Calculated properties

At the DFT-r2SCAN level, C in an interstitial position (C_{i}) in baddeleyite-type HfO2 (in the lowest-lying minimum on its diffusion path) (remark: a rival form or path lies close; an unsure charge correction; not checked against measurements) shows a relaxation volume for q = +4, E_F at the VBM of 16.0 Å3 and a relaxation volume for q = +4, E_F at the CBM of 19.5 Å3.
At the DD-r2SCAN level, an O–N defect pair (OC–NC) in 4H-SiC (lowest formation energy configuration for each q) (remark: not checked against measurements) shows a relaxation volume for q = +1, E_F at the VBM of 0.7 Å3, a relaxation volume for q = +1, E_F at the CBM of 1.2 Å3, a sensitivity of the defect formation energy to biaxial tensile strain in the (001) plane, charge state +1, electron chemical potential at the VBM of -74 meV/%, a strain derivative of the defect formation energy for uniaxial stress along [100] (tensile strain positive), charge state +1, E_F at the VBM, minimum over defect orientations of -195 meV/% and a maximum strain derivative of the defect formation energy over orientations, uniaxial tension along [100], charge state +1, Fermi level at the VBM of 77 meV/%.
According to DFT-r2SCAN, interstitial Zn in wurtzite AlN [P63mc] (in the lowest form on its migration path) (remark: a rival form or path lies close; not checked against measurements) has a relaxation volume of the defect with charge 0 of 17.7 Å3.
According to DFT-r2SCAN, Ir in an interstitial position (Ir_{i}) in Si (lowest formation energy configuration for each q) (remark: the spin is unsure) has a relaxation volume for q = +1, E_F at the VBM of 13.7 Å3, a relaxation volume for q = +1, E_F at the CBM of 10.8 Å3, a biaxial strain coefficient of the defect formation energy ((001) plane, tensile positive), lowest value over all orientations, charge state +1, Fermi energy at the valence-band edge of -131 meV/%, a (dE_f/dε_∥)_max over orientations, (001) biaxial strain, tension positive, q = +1, E_F = E_VBM of -52 meV/%, a strain derivative of the defect formation energy for uniaxial stress along [110] (tensile strain positive), charge state +1, E_F at the VBM, minimum over defect orientations of -88 meV/% and a maximum strain derivative of the defect formation energy over orientations, uniaxial tension along [110], charge state +1, Fermi level at the VBM of 16 meV/%.
According to DFT-r2SCAN, Sc on Si's site in ScSi [Cmcm] has a relaxation volume V_rel calculated with a supercell of 96 lattice sites of 13.0 Å3 and a Bader charge of the Sc antisite atom of 0.32 e.
At the DD-r2SCAN level, a P-on-Al substitution (PAl) in α-Al2O3 (lowest formation energy configuration for each q) (remark: not checked against measurements) shows a relaxation volume for q = +2, E_F at the VBM of -2.2 Å3, a relaxation volume for q = +2, E_F at the CBM of 13.9 Å3, a sensitivity of the defect formation energy to biaxial tensile strain in the (001) plane, charge state +2, electron chemical potential at the VBM of 240 meV/% and a dE^f/dε under [100] uniaxial tension, charge state +2, E_F = E_V of 85 meV/%.
At the DFT-PBEsol level, Ge in an interstitial position (Ge_{i}) in C [Fd-3m] (in the lowest-lying minimum on its diffusion path) (remark: a rival form or path lies close; the same calculation in r2SCAN missed its lab check) shows a relaxation volume for q = +2, E_F at the VBM of 20.8 Å3 and a relaxation volume for q = +2, E_F at the CBM of 22.5 Å3.